a mean-field microkinetic model on optB88-vdW//rev-vdW-DF2 (worse than guessing on published processes) predicts that Ni(CO)4/SiH4/H2 thermal ALD of NiSi (dosed in that order) on Ni/Si-terminated NiSi(111) (doses: 10 Pa for 2 s then 100 Pa for 10 s then 100 Pa for 10 s, with 5 s purges) (remark: this model missed its lab check; growth from the precursor alone may be false; the model has no sink for the precursor's carbon, so any that stays limits growth; no growth of NiSi, with solid C favoured; that may be false, as this functional puts deposition too far uphill; not yet steady) has a net Ni loading per cycle at T = 100 °C of 0.00 atoms/nm² and a net Si loading per cycle at T = 100 °C of 0.038 atoms/nm².

a mean-field microkinetic model on r²SCAN+rVV10//rev-vdW-DF2 (worse than guessing on published processes) gives NiSi2 thermal ALD with alternating Ni(CO)4 and SiH3N(CH3)2 pulses, Ni(CO)4 first, on Si-terminated NiSi2(111) (doses: 10 Pa for 2 s then 100 Pa for 10 s, with 5 s purges) (remark: this model missed its lab check; growth from the precursor alone may be false; the model has no sink for the precursor's carbon, so any that stays limits growth; self-limited growth, with solid SiO2 favoured) a net Ni loading per cycle at T = 200 °C of 0.21 atoms/nm² and a net Si loading per cycle at T = 200 °C of 0.43 atoms/nm².

a mean-field microkinetic model on optB88-vdW//rev-vdW-DF2 (worse than guessing on published processes) predicts that the Ni-terminated Ni2Si(100) surface (δ phase, cell edges b < a < c) dosed with Ni(CH2CHCH2)2 and then Si3H8 during thermal ALD of Ni2Si (doses: 10 Pa for 2 s then 100 Pa for 10 s, with 5 s purges) (remark: this model missed its lab check; growth from the precursor alone may be false; the precursor already loosens a ligand as it lands; the model has no sink for the precursor's carbon, so any that stays limits growth; saturation is unsure, as dense layers rebuild the surface; unlimited, CVD-like growth from an endless supply of gas, off the film's composition, with solid C favoured; the amount may depend on the film's assumed reach) has a net Ni loading per cycle at T = 300 °C of 1400 atoms/nm² and a net Si loading per cycle at T = 300 °C of 2800 atoms/nm².